First-principles data

PbS (Cmcm, No. 63); LDA; mean electron mass 0.19 electron masses [experiment: PbS (halite, Fm-3m): electron mass 0.16 m_e]
Ti₂ZrHfO₈ (C222, No. 21), -0.8% strain applied along the [001] axis; GGA-PBEsol (remark: doubtful); mean electron mass 0.75 electron masses
TiO₂ (P3₁21, No. 152); GGA-PBE; mean electron mass 1.19 electron masses [experiment: TiO2 (anatase, I41/amd): electron mass 1 m_e (smallest effective mass, slightly oxygen-deficient)]
AlB₅N₆ (P6̄2m, No. 189), -1.5% strain applied along the [11̄00] axis; GFN1-xTB (tight binding) (remark: doubtful); mean electron mass 1.21 electron masses
defect chalcopyrite Al₂CdS₄, at 2 gigapascals; GGA-PBE; mean electron mass 0.27 electron masses
GeSi₂N₄ (Pm, No. 6); PBE+D3(BJ); mean electron mass 0.45 electron masses
BiLi₂SbO₆ (R3, No. 146), ε_biax = -1.6% in the (0001) plane; LDA; mean electron mass 0.46 electron masses
scheelite WSrO₄, +3.6% strain applied along the [001] axis; GGA-PBEsol; mean electron mass 2.84 electron masses
Sn₂LaKO₆ (P4/mmm, No. 123); SCAN; mean electron mass 0.23 electron masses
WMoO4 (P-6m2); GGA-PBEsol; mean electron mass 0.64 electron masses
GeSi2O6 (C2), +1% biaxial strain in the (001) plane; GGA-PBEsol; mean electron mass 0.52 electron masses
HfBaO₂Cl₂ (P4mm, No. 99); GGA-PBEsol; mean electron mass 0.76 electron masses